Relaxed structures from a DFT study of Fe (Im-3m); in shear on (123) along [-1-11]

They can include metastable forms, forms that only their symmetry keeps from distorting, and reference structures, such as a clean host or a free molecule. Many lattices were held, and may come from another functional.

The crystal (Fe, net moment 2.1 μB), relaxed in PBEsol with its shear strain held at 1.4% and its other strains free:
{"group": "P-1", "cell": {"a": 2.408, "b": 2.414, "c": 2.417, "alpha": 109.72, "beta": 109.8, "gamma": 108.74}, "sites": [["Fe", "1a", 0, 0, 0]]}

The crystal (Fe, net moment 2.1 μB), relaxed in PBEsol with its shear strain held at 3.5% and its other strains free:
{"group": "P-1", "cell": {"a": 2.399, "b": 2.413, "c": 2.421, "alpha": 110.11, "beta": 110.3, "gamma": 107.61}, "sites": [["Fe", "1a", 0, 0, 0]]}

The crystal (Fe, net moment 2.1 μB), relaxed in PBEsol with its shear strain held at 7% and its other strains free:
{"group": "P-1", "cell": {"a": 2.389, "b": 2.412, "c": 2.429, "alpha": 110.8, "beta": 111.14, "gamma": 105.69}, "sites": [["Fe", "1a", 0, 0, 0]]}

The crystal (Fe, net moment 2.1 μB), relaxed in PBEsol with its shear strain held at 10.5% and its other strains free:
{"group": "P-1", "cell": {"a": 2.384, "b": 2.409, "c": 2.439, "alpha": 111.51, "beta": 111.98, "gamma": 103.73}, "sites": [["Fe", "1a", 0, 0, 0]]}

The crystal (Fe, net moment 2.2 μB), relaxed in PBEsol with its shear strain held at 14% and its other strains free:
{"group": "P-1", "cell": {"a": 2.383, "b": 2.408, "c": 2.449, "alpha": 112.26, "beta": 112.78, "gamma": 101.76}, "sites": [["Fe", "1a", 0, 0, 0]]}

The crystal (Fe, net moment 2.2 μB), relaxed in PBEsol with its shear strain held at 21% and its other strains free:
{"group": "P-1", "cell": {"a": 2.381, "b": 2.398, "c": 2.475, "alpha": 113.61, "beta": 114.25, "gamma": 97.79}, "sites": [["Fe", "1a", 0, 0, 0]]}

The crystal (Fe, net moment 2.2 μB), relaxed in PBEsol with its shear strain held at 24.5% and its other strains free:
{"group": "P-1", "cell": {"a": 2.38, "b": 2.39, "c": 2.492, "alpha": 114.24, "beta": 114.89, "gamma": 95.79}, "sites": [["Fe", "1a", 0, 0, 0]]}

The crystal (Fe, net moment 2.2 μB), relaxed in PBEsol with its shear strain held at 17.5% and its other strains free:
{"group": "P-1", "cell": {"a": 2.383, "b": 2.405, "c": 2.461, "alpha": 112.98, "beta": 113.54, "gamma": 99.78}, "sites": [["Fe", "1a", 0, 0, 0]]}

The crystal (Fe, net moment 2.2 μB), relaxed in PBEsol with its shear strain held at 18.69% and its other strains free:
{"group": "P-1", "cell": {"a": 2.382, "b": 2.403, "c": 2.466, "alpha": 113.19, "beta": 113.79, "gamma": 99.1}, "sites": [["Fe", "1a", 0, 0, 0]]}

The crystal (Fe, net moment 2.6 μB), relaxed in r2SCAN with its shear strain held at 1.4% and its other strains free:
{"group": "P-1", "cell": {"a": 2.475, "b": 2.479, "c": 2.481, "alpha": 109.73, "beta": 109.86, "gamma": 108.72}, "sites": [["Fe", "1a", 0, 0, 0]]}

The crystal (Fe, net moment 2.6 μB), relaxed in r2SCAN with its shear strain held at 3.5% and its other strains free:
{"group": "P-1", "cell": {"a": 2.468, "b": 2.478, "c": 2.485, "alpha": 110.09, "beta": 110.45, "gamma": 107.58}, "sites": [["Fe", "1a", 0, 0, 0]]}

The crystal (Fe, net moment 2.6 μB), relaxed in r2SCAN with its shear strain held at 7% and its other strains free:
{"group": "P-1", "cell": {"a": 2.459, "b": 2.473, "c": 2.496, "alpha": 110.47, "beta": 111.62, "gamma": 105.68}, "sites": [["Fe", "1a", 0, 0, 0]]}

The crystal (Fe, net moment 2.6 μB), relaxed in r2SCAN with its shear strain held at 10.5% and its other strains free:
{"group": "P-1", "cell": {"a": 2.45, "b": 2.465, "c": 2.511, "alpha": 110.98, "beta": 112.61, "gamma": 103.72}, "sites": [["Fe", "1a", 0, 0, 0]]}

The crystal (Fe, net moment 2.7 μB), relaxed in r2SCAN with its shear strain held at 14% and its other strains free:
{"group": "P-1", "cell": {"a": 2.445, "b": 2.46, "c": 2.527, "alpha": 111.92, "beta": 113.28, "gamma": 101.69}, "sites": [["Fe", "1a", 0, 0, 0]]}

The crystal (Fe, net moment 2.7 μB), relaxed in r2SCAN with its shear strain held at 17.5% and its other strains free:
{"group": "P-1", "cell": {"a": 2.443, "b": 2.456, "c": 2.544, "alpha": 112.84, "beta": 113.97, "gamma": 99.66}, "sites": [["Fe", "1a", 0, 0, 0]]}

The crystal (Fe, net moment 2.7 μB), relaxed in r2SCAN with its shear strain held at 21% and its other strains free:
{"group": "P-1", "cell": {"a": 2.442, "b": 2.452, "c": 2.564, "alpha": 113.78, "beta": 114.66, "gamma": 97.63}, "sites": [["Fe", "1a", 0, 0, 0]]}

The crystal (Fe, net moment 2.7 μB), relaxed in r2SCAN with its shear strain held at 24.5% and its other strains free:
{"group": "P-1", "cell": {"a": 2.443, "b": 2.449, "c": 2.584, "alpha": 114.72, "beta": 115.39, "gamma": 95.6}, "sites": [["Fe", "1a", 0, 0, 0]]}

The crystal (Fe, net moment 2.7 μB), relaxed in r2SCAN with its shear strain held at 18.76% and its other strains free:
{"group": "P-1", "cell": {"a": 2.443, "b": 2.455, "c": 2.551, "alpha": 113.17, "beta": 114.22, "gamma": 98.93}, "sites": [["Fe", "1a", 0, 0, 0]]}

The crystal (Fe, net moment 2.2 μB), relaxed in RPBE with its shear strain held at 1.4% and its other strains free:
{"group": "P-1", "cell": {"a": 2.47, "b": 2.477, "c": 2.48, "alpha": 109.72, "beta": 109.77, "gamma": 108.74}, "sites": [["Fe", "1a", 0, 0, 0]]}

The crystal (Fe, net moment 2.2 μB), relaxed in RPBE with its shear strain held at 3.5% and its other strains free:
{"group": "P-1", "cell": {"a": 2.461, "b": 2.477, "c": 2.485, "alpha": 110.11, "beta": 110.24, "gamma": 107.62}, "sites": [["Fe", "1a", 0, 0, 0]]}

The crystal (Fe, net moment 2.3 μB), relaxed in RPBE with its shear strain held at 7% and its other strains free:
{"group": "P-1", "cell": {"a": 2.453, "b": 2.477, "c": 2.493, "alpha": 110.82, "beta": 111.04, "gamma": 105.7}, "sites": [["Fe", "1a", 0, 0, 0]]}

The crystal (Fe, net moment 2.3 μB), relaxed in RPBE with its shear strain held at 10.5% and its other strains free:
{"group": "P-1", "cell": {"a": 2.448, "b": 2.476, "c": 2.504, "alpha": 111.52, "beta": 111.82, "gamma": 103.75}, "sites": [["Fe", "1a", 0, 0, 0]]}

The crystal (Fe, net moment 2.4 μB), relaxed in RPBE with its shear strain held at 17.5% and its other strains free:
{"group": "P-1", "cell": {"a": 2.45, "b": 2.466, "c": 2.554, "alpha": 112.9, "beta": 113.52, "gamma": 99.71}, "sites": [["Fe", "1a", 0, 0, 0]]}

The crystal (Fe, net moment 2.5 μB), relaxed in RPBE with its shear strain held at 21% and its other strains free:
{"group": "P-1", "cell": {"a": 2.451, "b": 2.463, "c": 2.578, "alpha": 113.71, "beta": 114.4, "gamma": 97.69}, "sites": [["Fe", "1a", 0, 0, 0]]}

The crystal (Fe, net moment 2.3 μB), relaxed in RPBE with its shear strain held at 12.25% and its other strains free:
{"group": "P-1", "cell": {"a": 2.447, "b": 2.473, "c": 2.513, "alpha": 111.83, "beta": 112.23, "gamma": 102.75}, "sites": [["Fe", "1a", 0, 0, 0]]}

The crystal (Fe, net moment 2.4 μB), relaxed in RPBE with its shear strain held at 14% and its other strains free:
{"group": "P-1", "cell": {"a": 2.447, "b": 2.47, "c": 2.526, "alpha": 112.13, "beta": 112.62, "gamma": 101.74}, "sites": [["Fe", "1a", 0, 0, 0]]}
